DFT results

With GFN1-xTB (tight binding), we obtain for ordered InP₀.₅As₀.₅ (#115) (at 0.5 GPa) (remark: without LO-TO splitting) a highest zone-center phonon frequency of 331 cm-1. Calculations on Mg₃SSe₂ (#44) with PET-MAD-S 1.6 (machine-learned potential) (remark: without LO-TO splitting) yield a highest zone-center phonon frequency of 335 cm-1. With PBE, we obtain for ScBN2 (P3m1) (on the lattice of AlBN2) (remark: without LO-TO splitting) a highest zone-center phonon frequency of 1243 cm-1. With PET-MAD-S 1.6 (machine-learned potential), we obtain for Bi₂NPPb₄ (#38) (remark: without LO-TO splitting) a highest zone-center phonon frequency of 306 cm-1.